cubic Al₄CoMn₈Ni₃ (space group P4̄3m), ε_[110] = +1.6%, uniaxial
functional: DFT-PBEsol
remark: doubtful
magnetic moment per atom: 0.4 Bohr magnetons per atom

hexagonal CSn (space group P6̄m2)
functional: PET-MAD-S 1.6 (machine-learned potential)
cell volume per atom: 14 Å3/atom

tetragonal AgCdCsTe₂ (space group I4̄m2)
functional: SevenNet-0 (machine-learned potential)
lowest zone-centre optic mode frequency (negative when imaginary): 29.54 cm-1

TiCr2B4 (space group Immm)
functional: DFT-PBEsol
cell volume per atom: 8 Å3/atom